First-principles data

C12H10FN3O (space group P21) by r2SCAN+rVV10 shifted to the HSE06 gap => refractive index at 589 nm at 4° to the c axis 1.84, RI at 589 nm (almost normal to the bc plane) 2.15, refractive index along the b axis at 589 nm 2.22
BaP2Si (space group I-42d) by r2SCAN+rVV10 shifted to the HSE06 gap => ordinary index no at 589 nm (E ⊥ c) 3.53, index of refraction along c at a wavelength of 589 nm 3.11
Fe2O14P4Pd (space group P21/c) by r2SCAN+U shifted to the HSE06 gap => refractive index along the b axis at 589 nm 1.77, refractive index at 589 nm in a direction 10° from the a axis 1.77, refractive index at 589 nm at 11° to the c axis 1.81
CH3CsN2O (space group P212121) by r2SCAN+rVV10 shifted to the HSE06 gap => RI at 589 nm (along a) 1.66, refractive index along the b axis at 589 nm 1.66, index of refraction along c at a wavelength of 589 nm 1.70
BaO13Si3Y4 (space group P63) by r2SCAN shifted to the HSE06 gap => ordinary index no at 589 nm (E ⊥ c) 1.84, index of refraction along c at a wavelength of 589 nm 1.82
Cm5Tc2O12 (space group C2/m) by r2SCAN shifted to the HSE06 gap => refractive index along the b axis at 589 nm 1.99, refractive index at 589 nm at 22° to the c axis 2.39, refractive index at 589 nm in a direction 39° from the a axis 2.51
LiBaYS3 (space group Cmcm) by r2SCAN shifted to the HSE06 gap => RI at 589 nm (along a) 2.38, refractive index along the b axis at 589 nm 2.32, index of refraction along c at a wavelength of 589 nm 2.33
AgNb4O9(AsO4) (space group Cmcm) by r2SCAN shifted to the HSE06 gap => RI at 589 nm (along a) 2.01, refractive index along the b axis at 589 nm 2.16, index of refraction along c at a wavelength of 589 nm 2.18